Benchmark for ScF3 (R-3c)

Density: expt.: 2.62 g/cm³ | calculated: r2SCAN 2.64 g/cm³; PBEsol 2.605 g/cm³; PBE 2.515 g/cm³; r2SCAN+U+rVV10 2.99 g/cm³